Simulation summary

| compound | symmetry | case | theory | result | experimental value |
|---|---|---|---|---|---|
| Sr3CaS4 | P4/mmm | (100) in-plane biaxial strain of +3% | LDA | E_strain 16.05 meV/atom; ⟨σ∥⟩ (tension positive) 3.282 GPa | - |
| KTlI2 | R3m | +3% uniaxial strain along [11-20] | r²SCAN | volume per atom 45 Å³/atom | - |
| 1T-HfSe2 | P-3m1 | at 1 GPa | r2SCAN0 | theoretical band gap 1.9 eV | HfSe2 (P-3m1) at ambient pressure: band gap 1.13 eV |
| MnScAgCl6 | P312 | - | PBEsol+SOC | total magnetic moment per atom 0.6 μ_B/atom | - |